{"compound": "reaction TiCpCl3* → TiCl3* + (Cp)* on Si-terminated C54-TiSi2(111) precovered with 8.8 Cl per nm²", "system": "slab area 1.36 × 10⁻¹⁴ cm² per cell", "method": "harmonic transition-state theory on RPBE//rev-vdW-DF2", "remark": "the surface itself rearranges; the layer rearranges into a lower form than its reference; counts from the reactant's rearranged layer; the top may be too high, as its layer is in a higher form than the reactant's; the search may have missed a lower arrangement of the layer; may include a further rebuilding of the surface; a lower path may have been missed; only an estimate, as no saddle converged; may be too fast, as any rise to the separated fragments isn't counted; the reactant is unbound in this method, so this means little", "log10 of the rate constant of the forward reaction in s⁻¹ at 200 °C": -34.2, "log10 of the rate constant of the forward reaction in s⁻¹ at 300 °C": -25.8, "log10 of the rate constant of the forward reaction in s⁻¹ at 400 °C": -19.9}
{"compound": "2-atom Ti cluster on the bare AlN(101̄0) surface", "system": "most stable structure located, not reacted with the substrate", "method": "HSE06+D3(BJ)//r2SCAN+rVV10", "remark": "the same calculation in r2SCAN+rVV10 missed its lab check; a much lower form may have been missed", "per-atom dissociation energy of the supported cluster into isolated adatoms [eV]": -0.08, "energy to remove one atom from the cluster as an isolated adatom [eV]": -0.16, "binding energy per atom relative to free atoms (positive = bound) [eV]": 3.47}